Computed values

cubic ZnSe, H_i–Li_Zn center, charge state 0, C_3v symmetry / HSE06 at r2SCAN's lattice (remark: the cell may be too small) / bond length r(H–Se) at the defect centre (64-site cell, one-point Brillouin-zone sampling) 1.466 Å / bond length r(Li–H) at the defect centre (64-site cell, one-point Brillouin-zone sampling) 2.215 Å